First-principles data

With BEEF-vdW, we obtain for Rb2NaAgTiSe4 (space group C222) (remark: doubtful: the cell and its end members may not have kept one structure) a mixing enthalpy with respect to C222 Rb2Ag2TiSe4 and C222 Rb2Na2TiSe4 of -5.849 meV atom⁻¹.